DFT results

Task: estimate the HSE06-D3(BJ)//r²SCAN+rVV10 result for the reaction O-H* + GaCl3 → O-GaCl2* + HCl on a-Al₂O₃ with a surface OH coverage of 7.2 per nm² (supercell area of 1.11 nm²) (remark: r2SCAN+rVV10 missed its lab check on barriers; includes a surface proton's move; one patch of a glass that a learned potential made; other bonds change too; the saddle covers only part of the step; the slab has a lower form).
Answer: energy barrier with respect to the adsorbed state 1.33 eV